First-principles data

PBEsol gives Sc3Ni2Ag3 [P-62m] a bulk modulus of 105 GPa. PET-OMAD-S (machine-learned potential) gives K2AgRhCl6 [Fm-3m] a bulk modulus of 39 GPa. SevenNet-l3i5 (machine-learned potential) predicts that Ga7AlP4Bi4 [R3m] has a bulk modulus of 51 GPa. HSE06 gives CaCu6Ge2 [P4/mmm] a bulk modulus of 92 GPa. r²SCAN gives LiTiIrSn [F-43m] a bulk modulus of 156 GPa. optPBE-vdW gives SrLiSb [P63/mmc] a bulk modulus of 34 GPa. PBEsol gives TiNiPtAl [F-43m] a bulk modulus of 193 GPa. MACE-MPA-0 (machine-learned potential) gives AgCuInTe3 [Cm] a bulk modulus of 39 GPa. GFN1-xTB (tight binding) gives MgPb3Se2Te2 [R3m] a bulk modulus of 74 GPa. rev-vdW-DF2 gives In2TeSe [P3m1] a bulk modulus of 24 GPa. PET-OMAD-S (machine-learned potential) predicts that Sc3Pd2In4 [P-6] has a bulk modulus of 86 GPa. PBEsol predicts that WFeCo6 [P4/mmm] (remark: not the ground state) has a bulk modulus of 279 GPa. PBEsol predicts that ZnSiSe [P3m1] has a bulk modulus of 69 GPa. Stillinger-Weber (force field) predicts that Cd5HgS3Se3 [P3m1] has a bulk modulus of 58 GPa. r²SCAN gives Co4ZnGaN2 [P-6m2] a bulk modulus of 204 GPa. PET-OMat-S (machine-learned potential) gives Re5Ni [P4/mmm] a bulk modulus of 306 GPa. MACE-MPA-0 (machine-learned potential) gives HfTiNi2Cu2In2 [I-4] a bulk modulus of 92 GPa. PET-MAD-S 1.6 (machine-learned potential) predicts that Pd7Cd [Fm-3m] has a bulk modulus of 159 GPa. PET-OMat-S (machine-learned potential) gives Sc6ZnTe2 [P-62m] a bulk modulus of 69 GPa. PET-OMat-S (machine-learned potential) gives Co2B [I4/mcm] a bulk modulus of 259 GPa. PBEsol predicts that RuCu4Ag4 [I4/mmm] has a bulk modulus of 151 GPa. MACE-MPA-0 (machine-learned potential) predicts that TiCoNiAl [P4_222] has a bulk modulus of 164 GPa. r²SCAN gives InAl4P4As [Imm2] a bulk modulus of 84 GPa. PBEsol predicts that NiMo8 [I4/mmm] has a bulk modulus of 267 GPa.